DFT results

| formula | symmetry | functional | result |
|---|---|---|---|
| BaGaAs | C2/m | r2SCAN+rVV10 | Fermi-level DOS projected onto Ba 5d orbitals (per eV per Ba atom) 0.20; Fermi-level DOS projected onto Ga 4s orbitals (per eV per Ga atom) 0.014; Fermi-level DOS projected onto Ga 4p orbitals (per eV per Ga atom) 0.16; Fermi-level DOS projected onto As 4s orbitals (per eV per As atom) 0.012; Fermi-level DOS projected onto As 4p orbitals (per eV per As atom) 0.070 |
| Hf2IrCu | P4/mmm, No. 123 | r2SCAN meta-GGA | Fermi-level DOS projected onto Hf 5d orbitals (per eV per Hf atom) 0.90; Fermi-level DOS projected onto Ir 5d orbitals (per eV per Ir atom) 0.19; Fermi-level DOS projected onto Cu 3d orbitals (per eV per Cu atom) 0.23 |
| La3PdPt2Sn3 | P-62m, No. 189 | r2SCAN meta-GGA | Fermi-level DOS projected onto La 5d orbitals (per eV per La atom) 0.35; Fermi-level DOS projected onto La 4f orbitals (per eV per La atom) 0.054; Fermi-level DOS projected onto Pd 4d orbitals (per eV per Pd atom) 0.24; Fermi-level DOS projected onto Pt 5d orbitals (per eV per Pt atom) 0.11; Fermi-level DOS projected onto Sn 5s orbitals (per eV per Sn atom) 0.071; Fermi-level DOS projected onto Sn 5p orbitals (per eV per Sn atom) 0.23 |
| Nb2RhAl3 | P63/mmc, No. 194 | r2SCAN meta-GGA | Fermi-level DOS projected onto Nb 4d orbitals (per eV per Nb atom) 1.00; Fermi-level DOS projected onto Rh 4d orbitals (per eV per Rh atom) 0.71; Fermi-level DOS projected onto Al 3p orbitals (per eV per Al atom) 0.25 |
| Sc3Ir4P4 | Immm, No. 71 | r2SCAN meta-GGA | Fermi-level DOS projected onto Sc 3d orbitals (per eV per Sc atom) 0.37; Fermi-level DOS projected onto Ir 5d orbitals (per eV per Ir atom) 0.37; Fermi-level DOS projected onto P 3p orbitals (per eV per P atom) 0.17 |
| RhPd2Zn3Ga3 | P-62m | r2SCAN meta-GGA | Fermi-level DOS projected onto Rh 4d orbitals (per eV per Rh atom) 0.65; Fermi-level DOS projected onto Pd 4d orbitals (per eV per Pd atom) 0.34; Fermi-level DOS projected onto Zn 3d orbitals (per eV per Zn atom) 0.012; Fermi-level DOS projected onto Ga 4s orbitals (per eV per Ga atom) 0.11; Fermi-level DOS projected onto Ga 4p orbitals (per eV per Ga atom) 0.44 |
| nickel arsenic sulfide | Pmn21, No. 31 | r2SCAN meta-GGA | Fermi-level DOS projected onto Ni 3d orbitals (per eV per Ni atom) 0.75; Fermi-level DOS projected onto As 4s orbitals (per eV per As atom) 0.083; Fermi-level DOS projected onto As 4p orbitals (per eV per As atom) 0.25; Fermi-level DOS projected onto S 3p orbitals (per eV per S atom) 0.23 |
| Ti2PtCu3 | Fddd | r2SCAN meta-GGA | Fermi-level DOS projected onto Ti 3d orbitals (per eV per Ti atom) 0.90; Fermi-level DOS projected onto Pt 5d orbitals (per eV per Pt atom) 0.14; Fermi-level DOS projected onto Cu 3d orbitals (per eV per Cu atom) 0.088 |